Relaxed structures from a DFT study of an O vacancy near the interface of Al2SiO5 on GaN(0001)

They can include metastable forms and reference structures, such as a clean host or a free molecule. Learned potentials proposed many of the starting structures, and made any amorphous part.

A reaction's end (Al30Ga75H6N75O75Si15), relaxed in HSE06:
276
Lattice="11.4785 0 0 -0.4415 11.47 0 0.5053 -0.5656 23.5528" pbc="T T T"
N 3.588 0.919 0.036
N 0.471 1.659 0.071
N 2.699 3.957 0.092
N 8.075 5.543 0.083
N 10.283 7.84 0.071
N 7.237 8.594 0.054
N 0.994 10.127 0.052
N 9.381 10.865 0.081
Ga 8.459 0.718 0.497
Ga 5.386 1.486 0.496
Ga 3.634 7.529 0.531
Ga 7.574 3.724 0.551
Ga 4.511 4.506 0.582
Ga 1.422 5.293 0.627
Ga 9.874 5.999 0.616
Ga 6.692 6.815 0.626
Ga 5.847 9.823 0.561
Ga 2.819 10.549 0.594
Ga 2.246 2.187 0.695
Ga 10.688 2.998 0.651
Ga 0.588 8.322 0.66
Ga 8.936 9.075 0.725
Ga -0.331 11.374 0.721
N 8.472 0.683 2.48
N 5.4 1.439 2.478
N 7.6 3.732 2.518
N 3.618 7.554 2.531
N 5.849 9.875 2.527
N 2.295 2.186 2.618
N 10.691 2.973 2.596
N 4.514 4.49 2.554
N 1.43 5.288 2.58
N 9.827 6.031 2.572
N 6.723 6.801 2.582
N 0.563 8.325 2.592
N 8.948 9.094 2.64
N 2.76 10.612 2.556
N -0.344 11.373 2.637
Ga 6.717 0.181 3.167
Ga 3.648 0.919 3.195
Ga 8.913 2.461 3.175
Ga 5.836 3.221 3.163
Ga 2.754 3.991 3.194
Ga 11.147 4.76 3.211
Ga 8.046 5.517 3.18
Ga 4.947 6.281 3.169
Ga 1.888 7.054 3.229
Ga 10.274 7.809 3.229
Ga 7.156 8.585 3.199
Ga 4.082 9.332 3.172
Ga 1.006 10.109 3.232
Ga 9.351 10.893 3.221
Ga 0.531 1.696 3.25
N 6.725 0.178 5.13
N 8.928 2.458 5.133
N 5.838 3.223 5.123
N 8.048 5.516 5.137
N 4.951 6.284 5.129
N 7.157 8.586 5.15
N 4.077 9.345 5.137
N 3.637 0.928 5.153
N 0.543 1.692 5.196
N 2.749 3.983 5.154
N 11.15 4.752 5.156
N 1.873 7.055 5.174
N 10.268 7.822 5.175
N 0.992 10.118 5.179
N 9.366 10.888 5.165
Ga 11.575 -0.094 5.821
Ga 8.487 0.685 5.793
Ga 5.397 1.45 5.777
Ga 2.317 2.204 5.81
Ga 10.691 2.973 5.787
Ga 7.601 3.73 5.767
Ga 4.516 4.503 5.768
Ga 1.437 5.264 5.79
Ga 9.819 6.025 5.765
Ga 6.712 6.794 5.763
Ga 3.648 7.562 5.787
Ga 0.559 8.336 5.812
Ga 8.922 9.098 5.782
Ga 5.836 9.861 5.78
Ga 2.761 10.614 5.807
N 8.504 0.684 7.745
N 5.386 1.458 7.727
N 10.702 2.975 7.739
N 7.604 3.724 7.723
N 4.511 4.505 7.722
N 1.443 5.268 7.738
N 9.829 6.02 7.705
N 6.709 6.792 7.716
N 3.648 7.559 7.733
N 8.922 9.098 7.731
N 5.837 9.867 7.734
N 11.567 -0.097 7.785
N 2.313 2.2 7.784
N 0.565 8.353 7.763
N 2.756 10.612 7.77
Ga 6.723 0.193 8.341
Ga 8.053 5.525 8.307
Ga 10.258 7.815 8.317
Ga 3.647 0.914 8.405
Ga 0.527 1.693 8.387
Ga 8.943 2.469 8.376
Ga 5.826 3.243 8.366
Ga 2.763 4.004 8.392
Ga 11.16 4.758 8.356
Ga 4.947 6.277 8.392
Ga 1.888 7.056 8.371
Ga 7.157 8.574 8.36
Ga 4.083 9.326 8.404
Ga 0.995 10.137 8.441
Ga 9.354 10.861 8.423
N 8.073 5.534 10.239
N 10.269 7.799 10.23
N 6.719 0.231 10.265
N 8.963 2.482 10.339
N 5.821 3.26 10.318
N 11.183 4.759 10.313
N 4.936 6.259 10.348
N 1.882 7.064 10.307
N 7.143 8.556 10.307
N 3.645 0.901 10.385
N 0.512 1.691 10.352
N 2.76 4.008 10.364
N 4.096 9.303 10.35
N 0.986 10.173 10.444
N 9.32 10.848 10.413
Ga 9.835 6.04 10.84
Ga 5.407 1.466 10.932
Ga 2.298 2.206 10.866
Ga 7.609 3.778 10.858
Ga 6.713 6.761 10.885
Ga 0.534 8.329 10.858
Ga 5.859 9.887 10.899
Ga 11.504 -0.068 11.042
Ga 8.449 0.704 10.968
Ga 10.714 3.007 10.976
Ga 1.454 5.308 10.96
Ga 8.919 8.998 10.996
Ga 4.519 4.513 11.067
Ga 3.628 7.538 11.07
Ga 2.816 10.561 11.084
H 9.041 8.599 12.483
O 0.39 8.231 12.642
O 6.168 10.38 12.593
O 2.242 2.077 12.723
O 7.575 3.803 12.708
O 9.797 5.65 12.687
O 6.795 6.34 12.687
O 8.366 1.085 12.845
O 5.429 1.778 12.821
O 3.505 7.19 12.843
O 3.29 10.241 12.842
O 11.127 0.388 12.91
O 11.128 3.169 12.88
O 4.24 4.281 12.932
O 1.274 5.407 12.88
Al 7.107 2.243 13.428
Al 0.641 1.797 13.522
Al 11.179 4.855 13.467
Al 8.201 5.419 13.501
Al 3.805 1.977 13.627
Al 9.563 0.238 13.891
Al 2.433 6.369 13.875
O 8.321 10.083 14.03
Si 6.612 10.148 14.087
Al 6.343 7.156 14.207
Si 0.552 8.549 14.163
Si 2.831 10.545 14.344
O 1.308 9.938 14.44
Si 4.493 4.491 14.521
O 3.29 0.642 14.563
O 8.092 7.023 14.589
O 6.069 8.759 14.627
H 5.178 6.304 14.81
O 8.704 4.496 14.908
O 1.39 7.356 14.939
O 10.639 8.246 14.945
Al 8.898 8.551 14.92
H 5.871 4.378 14.962
O 7.176 2.356 15.101
O 3.929 2.998 15.083
O 6.588 -0.237 15.158
O 0.804 1.755 15.198
O 11.165 5.254 15.234
O 3.221 5.362 15.188
O 9.777 0.775 15.479
O 3.601 10.159 15.807
Si 9.755 4.776 16.024
Al 11.527 6.864 16.299
O 8.667 9.267 16.433
Al 1.093 0.823 16.562
Si 6.709 2.395 16.588
Al 5.231 11.051 16.616
O 5.334 1.491 16.824
Al 3.635 2.381 16.795
O 0.782 10.568 16.847
O 10.12 3.391 16.853
O 9.662 6.135 16.938
Al 9.527 1.391 17.018
O 1.82 3.491 17.042
Al 2.811 5.037 17.002
O 6.649 3.855 17.224
O 2.724 0.942 17.285
O 1.451 6.182 17.303
Al 2.703 10.604 17.34
O 7.809 1.585 17.548
O 11.261 8.107 17.534
Al 0.248 3.26 17.699
O 4.078 3.878 17.711
O 3.864 6.591 17.737
O 6.688 6.74 17.751
O 6.565 10.122 17.761
O 11.325 1.401 17.873
Si 8.176 9.7 17.851
Si 0.441 9.447 17.992
Al 8.421 6.711 18.227
O 2.074 9.076 18.192
O 4.253 10.785 18.164
O 9.393 -0.292 18.264
Al 2.329 7.306 18.403
Si 5.3 6.882 18.548
Al 5.61 4.077 18.598
O 8.443 8.419 18.813
O 11.327 4.097 19.166
Al 5.457 10.05 19.206
O 11.313 10.253 19.213
Al 10.776 0.173 19.256
O 8.832 5.289 19.267
O 4.992 8.298 19.288
Al 7.559 1.711 19.404
O 9.185 2.529 19.454
O 6.218 2.804 19.645
O 5.376 5.563 19.566
Si 9.774 4.078 19.661
O 7.099 0.067 19.979
O 2.055 6.935 20.022
O 10.702 0.904 20.913
O 5.339 10.015 21.075
O 1.766 -0.377 21.334
O 7.678 1.974 21.347
O 1.43 2.561 21.321
O 10.133 3.811 21.291
O 2.322 4.721 21.316
O 9.39 7.288 21.315
O 4.617 2.625 21.414
O 6.347 7.477 21.363
O 2.911 9.003 21.375
O 8.026 9.826 21.35
Al 9.45 2.139 21.543
Si 6.25 2.93 21.517
O 6.699 4.473 21.508
Al 5.656 5.859 21.518
O 0.304 6.03 21.488
Si 2.4 6.355 21.481
O 4.039 6.668 21.497
Al 4.604 8.422 21.523
O 0.222 8.651 21.465
Si 6.748 10.778 21.482
Al 0.47 4.228 21.584
Al 7.925 8.113 21.709
Al 0.846 0.986 21.77
Al 3.057 3.207 21.8
Si 1.518 9.581 21.832
Si 10.875 7.312 21.87
H 4.038 0.354 22.571
H 8.539 4.99 22.617
H 9.892 10.22 22.618
N 7.178 -0.353 23.252
N 9.47 1.926 23.436
N 6.319 2.681 23.419
N 2.314 6.517 23.37
N 11.693 4.165 23.521
N 5.47 5.707 23.534
N 4.628 8.732 23.495
